Sn4AgSe5 (#87), (110)-oriented surface, film 13.0 angstroms in thickness; PBEsol+D3; density of electronic states g(E) within roughly 0.2 eV on either side of the Fermi level 0.355 states/eV per atom
AuPt2Hf (#123), (110)-oriented surface, film 7.3 angstroms in thickness; r2SCAN meta-GGA; density of electronic states g(E) within roughly 0.2 eV on either side of the Fermi level 0.388 states/eV per atom
Ba3Ge4 (#71), (010)-oriented surface, film 7.5 angstroms in thickness; r2SCAN meta-GGA; density of electronic states g(E) within roughly 0.2 eV on either side of the Fermi level 0.512 states/eV per atom
NiLaGe2 (#62), (110)-oriented surface, film 9.0 angstroms in thickness; GGA-PBEsol; density of electronic states g(E) within roughly 0.2 eV on either side of the Fermi level 0.555 states/eV per atom
SnZrTe4 (#10), atomically thin sheet, 1L; r2SCAN+D3(BJ) (remark: doubtful); density of electronic states g(E) within roughly 0.2 eV on either side of the Fermi level 0.252 states/eV per atom
GaHf3N (#63); HISS; density of electronic states g(E) within roughly 0.2 eV on either side of the Fermi level 0.376 states/eV per atom
Nb5Ta4Ti (#123); GGA-PBEsol; density of electronic states g(E) within roughly 0.2 eV on either side of the Fermi level 1.599 states/eV per atom
Ga5Al7 (C2/m), (100) surface, 6.6 Å film; HSE06 hybrid DFT (remark: doubtful); density of electronic states g(E) within roughly 0.2 eV on either side of the Fermi level 0.289 states/eV per atom
PdMnYSi2 (#119), (100)-oriented surface, film 6.0 angstroms in thickness; HSE06 hybrid DFT; density of electronic states g(E) within roughly 0.2 eV on either side of the Fermi level 0.388 states/eV per atom; degree of spin polarisation around E_F -0.20 %; maximum atom-resolved spin moment 4.170 μ_B
Co2Pt2Cu (Imm2), (010) surface, 5.4 Å film; HISS; density of electronic states g(E) within roughly 0.2 eV on either side of the Fermi level 0.288 states/eV per atom; degree of spin polarisation around E_F -3.52 %; maximum atom-resolved spin moment 2.396 μ_B
Cd4SnS3Te2 (R3m); GGA-PBEsol; density of electronic states g(E) within roughly 0.2 eV on either side of the Fermi level 0.181 states/eV per atom; modulus of rigidity (Hill average) 25.60 GPa; Young's modulus (Voigt–Reuss–Hill average) 68.11 GPa; C11 99.15 GPa; C12 51.43 GPa; C13 51.18 GPa
PtPdTe3S (P3m1), sheet, 1 layer; r2SCAN+D3(BJ) (remark: doubtful: the average over energy may be far from the value at the Fermi level itself, and can even change the other way); density of electronic states g(E) within roughly 0.2 eV on either side of the Fermi level 0.539 states/eV per atom
Sc3GeN (#127), (100)-oriented surface, film 12.2 angstroms in thickness; HSE06 hybrid DFT; density of electronic states g(E) within roughly 0.2 eV on either side of the Fermi level 0.638 states/eV per atom
Mg2Pt (I4/mcm), (101) surface, 14.7 Å film; DFT-LDA (remark: doubtful); density of electronic states g(E) within roughly 0.2 eV on either side of the Fermi level 0.368 states/eV per atom
HfTiN2 (I41/amd), (001) surface, 8.7 Å film; r2SCAN+rVV10; density of electronic states g(E) within roughly 0.2 eV on either side of the Fermi level 0.444 states/eV per atom
Hf2STe3 (C2/m), sheet, 3 layers; r2SCAN+D3(BJ); density of electronic states g(E) within roughly 0.2 eV on either side of the Fermi level 0.131 states/eV per atom
GdSi (#62); r2SCAN meta-GGA; density of electronic states g(E) within roughly 0.2 eV on either side of the Fermi level 0.598 states/eV per atom; degree of spin polarisation around E_F -35.68 %; maximum atom-resolved spin moment 7.307 μ_B
Nb2CSb (#166), (11-20)-oriented surface, film 8.2 angstroms in thickness; HSE06 hybrid DFT; density of electronic states g(E) within roughly 0.2 eV on either side of the Fermi level 0.545 states/eV per atom
AlTa4Si (#97), (100)-oriented surface, film 9.3 angstroms in thickness; r2SCAN meta-GGA; density of electronic states g(E) within roughly 0.2 eV on either side of the Fermi level 0.772 states/eV per atom
Ru4VGe3 (#139), (100)-oriented surface, film 10.6 angstroms in thickness; GGA-PBEsol (remark: doubtful); density of electronic states g(E) within roughly 0.2 eV on either side of the Fermi level 0.433 states/eV per atom; degree of spin polarisation around E_F 4.92 %
CoSn4 (I41/acd), (110) surface, 4.3 Å film; HSE12; density of electronic states g(E) within roughly 0.2 eV on either side of the Fermi level 0.281 states/eV per atom
SnAgSc (#187), (11-20)-oriented surface, film 11.7 angstroms in thickness; r2SCAN meta-GGA; density of electronic states g(E) within roughly 0.2 eV on either side of the Fermi level 0.718 states/eV per atom
Al6Cu3Rh (#156), (11-20)-oriented surface, film 6.2 angstroms in thickness; r2SCAN meta-GGA (remark: doubtful); density of electronic states g(E) within roughly 0.2 eV on either side of the Fermi level 0.305 states/eV per atom
RhNb8 (#139); r2SCAN meta-GGA; density of electronic states g(E) within roughly 0.2 eV on either side of the Fermi level 0.844 states/eV per atom
Au6Pd2Cr (#12), (001)-oriented surface, film 12.1 angstroms in thickness; DFT-LDA (remark: not the ground state); density of electronic states g(E) within roughly 0.2 eV on either side of the Fermi level 0.534 states/eV per atom; degree of spin polarisation around E_F 39.73 %; maximum atom-resolved spin moment 3.577 μ_B
YMg5 (#123), (101)-oriented surface, film 10.0 angstroms in thickness; HISS; density of electronic states g(E) within roughly 0.2 eV on either side of the Fermi level 0.575 states/eV per atom
InCo2Hf2 (#127), (100)-oriented surface, film 7.1 angstroms in thickness; GGA-PBEsol; density of electronic states g(E) within roughly 0.2 eV on either side of the Fermi level 0.798 states/eV per atom
Ni2CeGe2 (#139); GGA-PBEsol (remark: doubtful); density of electronic states g(E) within roughly 0.2 eV on either side of the Fermi level 1.500 states/eV per atom
Zr2PdAl (P4/mmm), (110) surface, 6.4 Å film; r2SCAN+D3(BJ); density of electronic states g(E) within roughly 0.2 eV on either side of the Fermi level 0.738 states/eV per atom
Zn6Y2Ge3 (#189), (10-10)-oriented surface, film 6.5 angstroms in thickness; r2SCAN meta-GGA; density of electronic states g(E) within roughly 0.2 eV on either side of the Fermi level 0.405 states/eV per atom
NiPt2Si4 (#166), (11-20)-oriented surface, film 9.4 angstroms in thickness; vdW-DF-cx; density of electronic states g(E) within roughly 0.2 eV on either side of the Fermi level 0.439 states/eV per atom
BaIrPdO6 (P312), (11-20) surface, 10.5 Å film; r2SCAN meta-GGA; density of electronic states g(E) within roughly 0.2 eV on either side of the Fermi level 0.302 states/eV per atom; degree of spin polarisation around E_F 42.20 %; maximum atom-resolved spin moment 0.525 μ_B